Simulation summary

r2SCAN on r2SCAN+rVV10 geometries run on (001)-oriented anatase TiO₂ after surface hydroxylation (4.7 × 10¹⁴ terminal OH groups/cm²), Br atom (no bond to the surface; accepting 2 H bonds from O) of reacted HBr (split into Br (with no bond to the surface) and H (on O)), adsorption density 0.78 nm⁻² (remark: the real surface's full reconstruction is left out; other products may be lower) finished: ground-state q_Bader(Br) = -0.61 e, final-state partial charge on Br from Bader analysis, including the charge of the core hole = 0.13 e, adsorbate Bader electron gain in the core-hole state (overstates charge transfer) = 0.26